Computed values

r2SCAN gives ZrH3 (zirconium trihydride) in Pm-3n, cubic a D_calc of 5.48 g/cm3, a ΔE vs. competing phases of 72 meV per atom, a cohesive energy of the solid of 3.57 eV per atom and a N(E_F) of 0.21 per eV per atom. r2SCAN+rVV10 gives RaHfBr6 in R-3, rhombohedral a D_calc of 5.86 g/cm3, a ΔE vs. competing phases of -1 meV per atom and a cohesive energy of the solid of 4.08 eV per atom. r2SCAN gives Li2Fe3Ni9P7 in P-6 a D_calc of 6.26 g/cm3, a cohesive energy of the solid of 4.54 eV per atom and a N(E_F) of 0.456 per eV per atom. r2SCAN gives Mn2NiPt in Pmmm a D_calc of 11.30 g/cm3, a ΔE vs. competing phases of 17 meV per atom, a cohesive energy of the solid of 4.71 eV per atom and a N(E_F) of 0.09 per eV per atom. PBE predicts that CrNi in P4/mmm has a D_calc of 8.01 g/cm3, a ΔE vs. competing phases of 34 meV per atom, a cohesive energy of the solid of 4.43 eV per atom and a N(E_F) of 1.32 per eV per atom. r2SCAN+rVV10 gives K3Zn6Sb4As2 in I4/mmm, tetragonal a D_calc of 4.98 g/cm3, a ΔE vs. competing phases of 10 meV per atom, a cohesive energy of the solid of 2.38 eV per atom and a N(E_F) of 0.18 per eV per atom. r2SCAN predicts that Rb7Ni2F11 in I4/mmm, tetragonal has a D_calc of 4.23 g/cm3, a ΔE vs. competing phases of 11 meV per atom and a cohesive energy of the solid of 3.96 eV per atom. r2SCAN predicts that RbLiZrF6 in P4/nmm has a D_calc of 3.44 g/cm3, a ΔE vs. competing phases of 32 meV per atom and a cohesive energy of the solid of 5.14 eV per atom.